First-principles data

ordered Sc4.5In1.5N (P-3m1, no. 164); DFT-r2SCAN; closest Sc–N contact distance 2.22 Å; closest Sc–In contact distance 3.17 Å
TlSrMoF6 (P-31c); r²SCAN+U; closest Mo–F contact distance 2.07 Å; closest Sr–F contact distance 2.43 Å; closest Tl–F contact distance 2.77 Å